First-principles data

## Ca4O3F2 in C2/m
r²SCAN results
lattice constant a: 11.38 Å
lattice constant b: 3.371 Å
lattice constant c: 8.600 Å
density: 2.977 g/cm³
mean distance to the nearest neighbour: 2.315 Å
β of the conventional cell: 123.7 °

## Se₂SnTa in P6̄m2, ε_[11̄00] = -1.5%, uniaxial
HSE results
lowest optical phonon at the zone centre (negative if imaginary): 32.10 cm⁻¹